Computed values

1. monoclinic Ca₂Ti₂SnO₈ (space group C2/m, no. 12), uniaxial strain ε = +1.5% along [001]: PBEsol computed lowest direct bandgap 3.150 eV
2. monoclinic KHgTe (space group C2/m, no. 12): HSE06@PBE computed lowest direct bandgap 1.088 eV